First-principles data

formula & symmetry & system & method & calculated band gap [eV] \\
\hline
intermetallic In6Ga2Bi(100) surface & C2/m, monoclinic & 9.6 Å thick & HISS+SOC & 0.00 \\